Computed values

Formula	Symmetry	Case	Method	Result
Sr₄HfO₆	R3̄c, No. 167	Cᵢ center	r2SCAN, against HSE06's band edges	donor level below the CBM 2.34 eV; acceptor CTL w.r.t. VBM 3.79 eV; depth of the deepest CTL from the closest band edge 2.34 eV
ZrTa₃C₄	I4/mmm, No. 139	-	r2SCAN	average volume per atom 11.5 Å^3/atom
MgAlON	R3m, No. 160	-	r2SCAN+rVV10	position of the hole polaron level relative to the valence band edge 1.21 eV; self-trapping energy of the hole polaron 0.26 eV
BiRuO₄	P2₁/c, No. 14	-	r2SCAN	formation enthalpy -1.19 eV per atom